DFT results

LDA predicts that Pt3NiCuAl3 (space group R3) has a N(E) within ~0.4 eV of E_F of 0.424 states/eV per atom.
BLYP predicts that Nb4NiInC2 (niobium nickel indium carbide) (space group P-6m2, hexagonal) has a N(E) within ~0.2 eV of E_F of 0.531 states/eV per atom.